According to r²SCAN+rVV10, BaGa2HfCl8 (P2/m, #10) has an electron band mass of 2.30 m_0.